Computed values

Compound	Symmetry	Case	Theory	Result
MgHgS2	P-4m2	-2% uniaxial strain along [100]	DFT (r2SCAN)	calculated direct band gap 1.471 eV
TiSiO4	Pnc2	-	hybrid DFT (HSE06)	calculated direct band gap 4.490 eV; hole effective mass (harmonic mean over directions) 1.391 mₑ; shear modulus (VRH average) 131.8 GPa; aggregate Young's modulus Y (VRH) 342.2 GPa; VRH Poisson's ratio 0.298; aggregate compressional wave velocity V_P 10.21 km s⁻¹